Computed values

compound	system	functional	E$_{sol}$(Fe_Zr) [eV]	solution energy of Fe on the Zr site at saturation [eV]	volume change per Fe atom substituting for Zr [Å³]	solute–vacancy binding energy of Fe substituting for Zr [eV]
β-ZrSi	Fe at infinite dilution	r²SCAN	1.32	1.92	-5.9	0.25